Simulation summary

Crystal, Space group, System, Method, Result
Ni8GeSi7, P-1, -, r2SCAN+rVV10, Wad on Al(111) (r²SCAN+rVV10) 2.88 J m⁻²; γ_int with Al(111) (r²SCAN+rVV10) 0.35 J m⁻²; Wad/W_coh with Al(111) (r²SCAN+rVV10) 1.313
LaMg6Ge2, C2/m, partner: Al(111), r2SCAN+rVV10, Wad on Al(111) (r²SCAN+rVV10) 1.56 J m⁻²; Wad/W_coh with Al(111) (r²SCAN+rVV10) 0.712; γ_int with Al(111) (r²SCAN+rVV10) 0.29 J m⁻²
Sc4Ga2O, I4/mmm, -, r2SCAN+rVV10, Wad on Al(111) (r²SCAN+rVV10) 2.01 J m⁻²; γ_int with Al(111) (r²SCAN+rVV10) 0.20 J m⁻²; Wad/W_coh with Al(111) (r²SCAN+rVV10) 0.917